optB88-vdW on rev-vdW-DF2 geometries run on pristine (111) facet of Au, ordered monolayer of the amine C4H11N (R-NH2 → RNH2*, R = butyl), 3.92 molecules per nm², 2 per cell (remark: this kind of calculation missed its lab check; such changes were mostly too negative; noisy by about 0.05 eV; without the herringbone reconstruction; not every molecule is bonded to the surface) finished: work function change upon coating = -1.84 eV